thermal ALD of Cu on Cu(111) from [CuCl]3, then (CH3)2NNH2, doses: 10 Pa for 2 s then 100 Pa for 10 s, with 5 s purges | a mean-field microkinetic model on optB88-vdW//rev-vdW-DF2 (worse than guessing on published processes) (remark: this model missed its lab check; growth may be false or begin too cold, as the functionals may put it too far downhill; no growth of Cu, with solid Cu3N (which is unstable to its elements at 300 °C, and so stands for an impure film) favoured; not yet steady) | net Cu deposition per ALD cycle at 300 °C 0.026 atoms/nm²
thermal ALD of CuAl2 on Al-terminated θ-CuAl2(001) from Cu(P(CH3)3)(acac), then Al(CH3)2Cl, then H2, doses: 10 Pa for 2 s then 100 Pa for 10 s then 100 Pa for 10 s, with 5 s purges, acac: acetylacetonate | a mean-field microkinetic model on r2SCAN+rVV10//rev-vdW-DF2 (worse than guessing on published processes) (remark: this model missed its lab check; the precursor already loosens a ligand as it lands; the model has no sink for the precursor's carbon, so any that stays limits growth; saturation is unsure, as dense layers rebuild the surface; no growth of CuAl2, with solid Al2O3 favoured; that may be false, as this functional puts deposition too far uphill; the co-reactant alone keeps depositing its own metal; not yet steady) | net Cu deposition per ALD cycle at 300 °C 0.042 atoms/nm²